a free-standing (001) film of 6 cation layers cut from tetragonal (P42/nmc) HfO2, indexed on a 3.6 × 3.6 × 5.2 Å cell, with 2 HCl taken up on each face per 25 Å² cell by r²SCAN on r²SCAN+rVV10 geometries (remark: not checked against measurements; sensitive to the arrangement of H) → absolute difference in E_vac between the top and bottom surfaces 0.01 eV
self-supporting (100)-cut sheet of tetragonal anatase (I41/amd) TiO2 made up of 8 layers of cations, 2 by 1 cell, each surface having taken up 4 HCl for every 72 Å² by r²SCAN+rVV10 (remark: not checked against measurements; sensitive to the arrangement of H) → absolute difference in E_vac between the top and bottom surfaces 0.01 eV, ionization energy shift with respect to the bare film (referenced to the bulk band edge, average of both faces) 1.06 eV
vacuum-separated ZrO2 (110) slab containing 8 cation layers and constructed from the monoclinic structure (space group P21/c), substitutional NH on O sites, 1 per side per 39 Å² cell by PBEsol on r²SCAN+rVV10 geometries (remark: not checked against measurements; sensitive to the arrangement of H) → absolute difference in E_vac between the top and bottom surfaces 0.00 eV
a free-standing (111) film of 5 cation layers cut from monoclinic (P21/c) Hf0.5Zr0.5O2, Hf and Zr in alternate planes, with 4 H2O taken up on each face per 49 Å² cell by LDA on r²SCAN+rVV10 geometries (remark: not checked against measurements; sensitive to the arrangement of H) → absolute difference in E_vac between the top and bottom surfaces 0.11 eV
free-standing (010) nanosheet of β-Ga2O3 (C2/m) containing 10 layers of cations, hkl in the 12.2 × 3.0 × 5.8 Å cell setting, 7 HF/69 Å² adsorbed on each face by r²SCAN on r²SCAN+rVV10 geometries (remark: not checked against measurements; sensitive to the arrangement of H) → absolute difference in E_vac between the top and bottom surfaces 0.00 eV